Q: What does DFT (r2SCAN) give for Cu1 F6 Ru1 in P-31c, no. 163?
A: The ΔE_f is -1.9 eV/atom.

Task: estimate the DFT (r2SCAN) result for As4 Bi1 La5 in I4/mmm, no. 139 (ε_[110] = -2%, uniaxial).
Answer: average transverse strain 0.268 %

Q: What does SevenNet-0 (machine-learned potential) give for ordered TiGe0.5Si0.5O4 in I-4, no. 82?
A: The G_H is 48.76 GPa, the modulus of elasticity (Hill average) is 135.2 GPa, the C11 is 398.2 GPa, the C12 is 212.6 GPa, the C13 is 132.0 GPa and the C33 is 199.3 GPa.

Task: estimate the DFT-LDA result for Sc3S4 in Cmmm.
Answer: ΔE_f -2.3 eV/atom

Task: estimate the DFT (PBEsol) result for Au1 Mn5 Pt4 in P4/mmm, no. 123 (FM).
Answer: ΔE_f -0.2 eV/atom

Q: What does DFT (r2SCAN) give for ordered Mg0.5Cd0.5B2 in Fmmm, no. 69?
A: The volume per atom is 10 Å³/atom.

Q: What does DFT (r2SCAN) give for Bi6 O12 Os1 in R-3, no. 148 (external pressure of 8 GPa)?
A: The (V − V_0)/V_0 is -6.623 %.

Task: estimate the mBEEF result for B2 VRu in Pm-3m (started as P4/mmm).
Answer: density of states within about 0.2 eV of the Fermi energy 1.551 states/eV per atom, average band velocity magnitude at E_F 3.268 10⁵ m/s and total energy with respect to the CsCl structure type 0.00 meV/atom

Q: What does optB88-vdW give for Se2 Si1 in P-3m1, no. 164?
A: The G_H is 24.43 GPa, the modulus of elasticity (Hill average) is 60.60 GPa, the C11 is 146.0 GPa, the C12 is 35.10 GPa and the C13 is 10.97 GPa.

Q: What does TPSS give for CaMgPH in R-3m (-1% biaxial strain in the (0001) plane)?
A: The volume per atom is 18 Å³/atom.

Q: What does DFT-LDA give for ordered LuTe0.5S0.5 in R-3m, no. 166?
A: The volume per atom is 22 Å³/atom.

Q: What does TPSS give for Cr3Si-type Nb3Pt?
A: The ΔE_f is -0.4 eV/atom.

Q: What does MACE-MPA-0 (machine-learned potential) give for Al5 Co4 Ta1 in P4/mmm, no. 123 ((001) biaxial strain, ε = +1%)?
A: The ΔE vs. the undeformed cell is 2.253 meV/atom and the average in-plane stress (tensile positive) is 2.859 GPa.

Q: What does hybrid DFT (HSE06) give for Co6 Ni1 Si2 Ti2 in P3m1, no. 156 (remark: doubtful: it includes the strain energy of another functional's geometry)?
A: The ΔE_f is 0.0 eV/atom.

Q: What does PET-OMat-S (machine-learned potential) give for Be1 Hg3 S4 in P-43m, no. 215 ((001) biaxial strain, ε = +2.4%)?
A: The ΔE vs. the undeformed cell is 4.958 meV/atom and the average in-plane stress (tensile positive) is 1.417 GPa.

Q: What does PET-MAD-S 1.6 (machine-learned potential) give for Ge1 Nb1 Pt1 in Pnma, no. 62?
A: The compression modulus is 193 GPa.

Task: estimate the LAK result for C7H8N4Te in P21, no. 4 (remark: doubtful).
Answer: CBM effective mass 5.34 m_e

Q: What does hybrid DFT (HSE06) give for ordered TiS0.75Se0.25Te in P3m1, no. 156 (constrained to the Mo4S3SeTe4 lattice)?
A: The magnetic moment per atom is 0.2 μB per atom.

Q: What does SCAN give for SnSi2O6 in C222?
A: The calculated electronic band gap is 3.9 eV.

Task: estimate the hybrid DFT (HSE06) result for C2 P2 Ti3 V1 in P-3m1, no. 164 (ε = +3.6% along [0001], all other strain components zero).
Answer: calculated electronic band gap 0.0 eV

Task: estimate the PET-MAD-S 1.6 (machine-learned potential) result for MgBeCd2Te4 in P3m1.
Answer: C44 11.83 GPa, polycrystalline Poisson's ratio ν (Hill average) 0.336, polycrystalline longitudinal sound velocity 3.442 km/s, v_t (polycrystal) 1.710 km/s and Debye temperature from elastic wave velocities 180.7 K

Task: estimate the hybrid DFT (HSE06) result for Pd2AuSn in P4/mmm (remark: doubtful: it relaxed to a cell whose proportions differ from the given one's by over 8%).
Answer: volume per atom 17 Å³/atom

Task: estimate the SCAN+rVV10 result for Pt1 Se1 Te1 in Pmn21, no. 31.
Answer: volume per atom 23 Å³/atom

Q: What does PBEsol+DMFT give for Co3 Ni1 in P63/mmc, no. 194 (external pressure of 8 GPa)?
A: The maximum dynamically screened moment of a d shell in the paramagnetic state is 0.782 μB, the largest instantaneous d-shell magnetic moment is 1.599 μB and the quasiparticle mass renormalisation is 2.208.